Simulation summary

Co6 Ge5 Y3 (space group #59)
functional: DFT-r2SCAN
net magnetization: 0.0 μ_B/atom

SrAs2S4 (space group P1)
functional: r²SCAN+rVV10
elastic modulus c11: 69.3 GPa
elastic modulus c12: 9.5 GPa
elastic modulus c13: 14.4 GPa
elastic modulus c22: 52.1 GPa
elastic modulus c23: 12.3 GPa
elastic modulus c33: 42.1 GPa

LaScNi2As2 (space group P-3m1)
functional: DFT-r2SCAN
Ni 3d electron count per atom (filled states): 8.9
occupied Ni 3d band center relative to the Fermi level: -2.03 eV
As 4s electron count per atom (filled states): 1.5
occupied As 4s band center relative to the Fermi level: -11.86 eV
As 4p electron count per atom (filled states): 3.9
occupied As 4p band center relative to the Fermi level: -4.04 eV

Rb2ZnBiH (space group P21/m)
functional: r²SCAN+rVV10
Rb 4p electron count per atom (filled states): 6.0
DOS-weighted average of E − E_VBM over occupied Rb 4p states: -11.91 eV
Zn 3d electron count per atom (filled states): 10
DOS-weighted average of E − E_VBM over occupied Zn 3d states: -6.90 eV
Bi 6s electron count per atom (filled states): 1.8
DOS-weighted average of E − E_VBM over occupied Bi 6s states: -9.79 eV

Pd2 Si3 Y2 (space group #63)
functional: DFT-r2SCAN
elastic modulus c11: 198 GPa
elastic modulus c12: 72.0 GPa
elastic modulus c13: 81.1 GPa
elastic modulus c22: 239 GPa
elastic modulus c23: 72.8 GPa
elastic modulus c33: 239 GPa

NdOs2 (space group P63/mmc)
functional: DFT-r2SCAN
shear modulus μ: 39.7 GPa
E-modulus: 112 GPa
Poisson's coefficient ν: 0.41
D_calc: 15.5 g cm⁻³
B: 205 GPa
universal anisotropic index: 0.49

Au4 Ga4 Sr1 (space group #137)
functional: DFT-r2SCAN
absorptive part of the interband relative permittivity at 0.5 eV: 100
absorptive part of the interband relative permittivity at 0.75 eV: 74
absorptive part of the interband relative permittivity at 1 eV: 47
absorptive part of the interband relative permittivity at 1.25 eV: 33
absorptive part of the interband relative permittivity at 1.5 eV: 25
absorptive part of the interband relative permittivity at 2 eV: 20

ZrZnSb2 (space group P4/mmm)
functional: DFT-r2SCAN
DOS(EF): 0.33 per eV per atom

C32H34N4O2 (space group P-1)
functional: r²SCAN+rVV10 shifted to the HSE06 gap
long-wavelength refractive index: 1.94
high-frequency relative permittivity: 3.78
refractive index at 589 nm: 2.20
birefringence Δn at long wavelengths: 0.949
refractive-index anisotropy at 589 nm: 1.509
direct absorption edge (α = 1 μm⁻¹): 1.97 eV

Fe1 Hf1 Rh4 Zn2 (space group #123)
functional: DFT-r2SCAN
real part of the dielectric function at 633 nm: 6.5
imaginary dielectric function ε2(633 nm): 25

Al6 Cd4 O12 Po1 (space group #217)
functional: r²SCAN shifted to the HSE06 gap + SOC
long-wavelength refractive index: 1.86
high-frequency relative permittivity: 3.45
refractive index at 589 nm: 1.93
νd: 13
direct absorption edge (α = 1 μm⁻¹): 2.95 eV
calculated absorption onset relative to the band gap: 0.01 eV

Al1 Ge2 Li2 Y1 (space group #26)
functional: DFT-r2SCAN
E_form: -0.6 eV per atom

Ba1 Np1 O6 Ta1 (space group #163)
functional: DFT-r2SCAN
effective density of states in the valence band at 300 K: 2.8e+20 cm^-3
ΔE to next VB (same spin): 0.00 eV
E_VBM − E_VBM(opposite spin): 1.94 eV

Au1 Ce1 Rb1 Se3 (space group #63)
functional: r²SCAN+rVV10
me*: 43.00 m_e

C12H10Br2N2Zn (space group #2)
functional: r²SCAN+rVV10
pressure coefficient of the band gap dE_g/dP: -78.9 meV/GPa
calculated volume deformation potential of the band gap aV: 1.02 eV
calculated volume deformation potential of the minimum direct band gap: 0.92 eV
B: 12.9 GPa

S3 Sb1 Sr1 (space group #62)
functional: DFT-r2SCAN
average Bader volume per Sr atom: 18.4 Å³
average Bader volume per Sb atom: 18.0 Å³
average Bader volume per S atom: 26.8 Å³

Ba2 In1 Nb1 O6 (space group #225)
functional: DFT-r2SCAN
compression modulus: 157 GPa

Ga1 Pd2 Y1 (space group #194)
functional: DFT-r2SCAN
Ga 4p electron count per atom (filled states): 2.2
occupied Ga 4p band center relative to the Fermi level: -2.98 eV

Ag3 Br8 Ce1 (space group #166)
functional: r²SCAN+rVV10
DOS(EF): 0.68 per eV per atom

Eu1 O7 Sc1 Si2 (space group #5)
functional: DFT-r2SCAN
me*: 13.00 m_e

ordered Sr2NI0.5Br0.5 (space group #166)
functional: r²SCAN+rVV10 shifted to the HSE06 gap
direct absorption edge (α = 1 μm⁻¹): 2.91 eV
calculated absorption onset relative to the band gap: 0.03 eV
direct absorption edge (α = 10 μm⁻¹): 3.62 eV
589 nm absorption coefficient due to k-conserving transitions: 0.00 per μm
η_max of an ideal 0.5 μm thick solar cell (direct transitions only): 5.6 %

CsBrF (space group I4/mmm)
functional: r²SCAN+rVV10 shifted to the HSE06 gap
refractive index at 589 nm (E ⊥ c): 1.58
index of refraction along c at a wavelength of 589 nm: 2.24

K3Ca2RuO6 (space group C2/m)
functional: DFT-r2SCAN
ΔE to next VB (same spin): 0.01 eV

Sr6As2PS (space group P21/c)
functional: DFT-HSE06
calculated band gap: 0.0 eV